Computed values

## monoclinic NaH3 in C2/m, no. 12
r²SCAN+rVV10 shifted to the HSE06 gap results
threshold energy for direct absorption of 1 per micrometer: 4.95 eV
calculated absorption threshold measured from the band-gap energy: 1.01 eV
threshold energy for direct absorption of 10 per micrometer: 5.33 eV
α_dir(589 nm): 0.00 per μm
maximum theoretical PV efficiency for a 0.5-micrometer-thick absorber (direct absorption only): 0.0 %

## monoclinic Cu(NH3)2CO3 in P21/c, no. 14
r²SCAN+U+rVV10 results
electron occupation of the 2p subshell per nitrogen atom: 4.4
occupied N 2p band center relative to the valence band maximum: -5.72 eV
electron occupation of the 1s subshell per hydrogen atom: 0.4
occupied H 1s band center relative to the valence band maximum: -6.99 eV

## tetragonal GaIrNi2 in P4/mmm, no. 123
r²SCAN results
magnetic moment on the nickel atom: 0.50 Bohr magnetons
magnetic moment on the iridium atom: 0.16 Bohr magnetons

## orthorhombic Zr2CrCaN4 in Cmcm, no. 63
r²SCAN results
magnitude of CQ(Cr): 8.38 MHz
max. NQR freq. (Cr): 4.57 MHz
zz component of the Zr electric-field-gradient tensor in its principal axis system: 3.09 ×10²¹ V/m²
quadrupole asymmetry parameter for zirconium: 0.32
magnitude of CQ(Zr): 13.1 MHz
max. NQR freq. (Zr): 3.86 MHz